Calculated properties

Compound & System & Method & Remark & Segregation energy from a substitutional site in bulk Cu (negative if bound) (most stable site) [eV] \\
\hline
Cr at the Σ11 (113)[1-10] symmetric tilt grain boundary in fcc Cu & one solute atom per 0.85 nm² & RPBE & the same calculation in r2SCAN missed its lab check & -0.07 \\